Computed values

Q: What does r2SCAN on r2SCAN+rVV10 geometries give for a surface Ga atom (bonded to 4 O, and to Cl of the adsorbate; 1.0 Å below the adsorbate-free surface's top heavy atom) beside the adsorbed product of the step O-H* + HfCl4 → O-HfCl3* + HCl on amorphous InGaZnO4 with 6.9 OH groups/nm² (coverage 0.86 per nm²) (remark: one small patch, and a learned potential made the glass; the surface is metastable, as it has a lower form; the product may have lower forms)?
A: The Bader atomic charge q(Ga) in the electronic ground state is 1.90 e and the Bader charge on core-ionised Ga, counting the hole's positive charge is 2.27 e.

Q: What does r2SCAN on r2SCAN+rVV10 geometries give for a surface Ga atom (bonded to 3 O, and to Cl of the adsorbate; 0.1 Å below the adsorbate-free surface's top heavy atom; one of 2 alike) beside the adsorbed product of the step HfCl4 → HfCl3* + Cl* on clean β-Ga2O3(010) surface (coverage 0.73 per nm²) (remark: the surface is metastable, as it has a lower form; the product may have lower forms)?
A: The Bader atomic charge q(Ga) in the electronic ground state is 1.82 e, the Bader charge on core-ionised Ga, counting the hole's positive charge is 2.17 e and the highest minus lowest initial-state Ga 2p3/2 core-level shift (CLS) among like atoms is 0.29 eV.

Task: estimate the DFT-r2SCAN result for the point defect V_As in AsGa (charge -1, atom: Ga with 4 As at 2.44 to 2.47 Å, 4.8 Å from the defect) (remark: the vacancy's electrons may be shared out unevenly).
Answer: ground-state q_Bader(Ga) 0.65 e and change in Ga Bader charge relative to the perfect crystal -0.02 e

Task: estimate the DFT-r2SCAN result for the point defect As_N in GaN (charge 0).
Answer: mean QTAIM charge q(Ga) of 4 atoms 2.3 Å from the centre of the defect 1.42 e, Bader charge on a single Ga atom at 3.2 Å from the defect centre 1.63 e, mean QTAIM charge q(N) of 10 atoms 3.3 Å from the centre of the defect -1.61 e, Bader charge on a single Ga atom at 3.7 Å from the defect centre 1.62 e and Bader charge on a single N atom at 5.2 Å from the defect centre -1.63 e